compound, system, functional, remark, harmonic wavenumber [cm-1]
hydroxyl-terminated hexagonal La2O3(0001) with a surface OH density of 10.0 nm⁻², "band of the symmetric Si-C stretch of CH3 bonded to Si (one mode per cell) at the reacting site after the step O-H* + SiMe3(NMe2) → O-SiMe3* + HNMe2, 1.2 nm² cell", rev-vdW-DF2, such values missed their lab check in r2SCAN+rVV10; one of several forms of this termination; the product may have lower forms, 590
α-cristobalite SiO2(101) slab bearing 4.9 single silanols (≡Si-OH) per square nanometer of surface, "band of the Si-O stretch of OH bonded to Hf and Si (one mode per cell) at the reacting site before the step O-Hf(OMe)3* + H2O → O-Hf(OH)(OMe)2* + MeOH (earlier: Hf(OMe)4 monomer binds at O-H and loses OMe as MeOH), 1.6 nm² cell", rev-vdW-DF2, such values missed their lab check in r2SCAN+rVV10, 821
otherwise H-covered Si(110), "band of the Si-Cl stretch of Cl bonded to Si (one mode per cell) at the reacting site after the step GeCl4(g) → GeCl3* + Cl* (at two bonded surface atoms (bare Si and bare Si)), 1.3 nm² cell", PBEsol, the product may have lower forms, 513
β-Si3N4(0001) with 6.0 NH2/nm² and 6.0 NH/nm², "band of the symmetric Si-N stretch of NH bonded to two Si (mixed with the skeletal bend at Si bonded to C, N and two O; antisymmetric Si-O stretch of O bonded to C and Si; the higher in wavenumber of 2 such; one mode per cell) at the reacting site after the step N-H* + Si(nPr)(OMe)3 → N-Si(nPr)(OMe)2* + MeOH, 1.5 nm² cell", rev-vdW-DF2, such values missed their lab check in r2SCAN+rVV10; the product may have lower forms, 789